Calculated properties

compound, symmetry, case, method, remark, result, measured
InSeCl, P3m1, -, HSE06+D3, -, density ρ 4.673 g cm⁻³; average nearest-neighbor distance ⟨dNN⟩ 2.671 Å; cell length a 3.906 Å; c 6.167 Å; average Cl-site bond length (3 nearest neighbors) 2.792 Å, "InSeCl (CdCl2 type, R-3m): density = 4.52 g/cm³ (experimental density, not X-ray)"
MgCd3Te4, P-4m2, -, PET-OMat-S (machine-learned potential), -, cell volume per atom 35.9 Å^3/atom, -
Mo4Cu3Ni3, P3m1, on the lattice of Mo4Ru3Ni3, optPBE-vdW, -, computed Eg 0.00 eV, -
Fe6PtPdAg2, P4mm, -, HSE06 hybrid DFT, -, density of states within about 0.2 eV of the Fermi energy 0.393 states/eV per atom; spin polarization around the Fermi energy -44.63 %; largest local magnetic moment (spin contribution) 3.448 μ_B, -
Hf2Pd2SiGe3, Amm2, -, HSE12s+SOC, -, computed Eg 0.00 eV, -
Hf2NbFe4Ge4, Immm, spins ferromagnetic, DFT-LDA, doubtful: it includes the strain energy of another functional's geometry, ΔEf -0.44 eV per atom, -
Zn3Hg2S4Se, I-4m2, -, HSE06 hybrid DFT, -, computed smallest direct gap 1.283 eV, -
PtZrTiSe6, Cm, -, TM, -, computed smallest direct gap 0.517 eV, -
Cu2ScAlSe4, Aem2, -, DFT (PBEsol), doubtful: the gap is so narrow that the bands may be inverted, harmonic average of the effective mass of holes over crystal directions 0.667 m0, -
Mg2NCl, R-3m, -, GLLB-SC, -, electron band mass 0.30 m0, -
Ta2SnSi3C6, P1, on the lattice of Ge2SnSi3C6, optB88-vdW, -, density of states within about 0.4 eV of the Fermi energy 0.274 states/eV per atom, -
Ni5Cu7, Cmmm, -, DFT (PBEsol), -, magnetic moment 0.09 μB per atom, -